Computed values

Task: estimate the r2SCAN+rVV10 with HSE06 band edges result for a film of CaF2(111) (Fm-3m) on Zn2V2O7(110) (C2/m).
Answer: VBM of the film relative to the substrate -2.39 eV and CBM of the film relative to the substrate 3.65 eV

Task: estimate the r2SCAN+rVV10 with HSE06 band edges result for a film of CdAs2(100) (I4_122) on GaAs(111)B (F-43m).
Answer: VBM of the film relative to the substrate -0.385 eV and CBM of the film relative to the substrate -0.781 eV